{"compound": "ruthenium monoaluminide", "space_group": "Pm-3m, cubic", "system": "stretched equally in all directions within (111), thickness unconstrained", "method": "r²SCAN", "remark": "run without spin, though a magnetic state lies lower at the highest stress", "lowest Christoffel eigenvalue ρv² over all propagation directions (6% biaxial strain) [GPa]": 61.4, "lowest Christoffel eigenvalue ρv² over all propagation directions (8% biaxial strain) [GPa]": 50.2}